When a neutral Ru-on-Ti antisite in TiTaMoRu (F-43m) (32-atom cell) is calculated with DFT (r2SCAN), the average outward breathing displacement of the defect's nearest neighbours is -0.011 Å and the maximum host-atom displacement is 0.064 Å.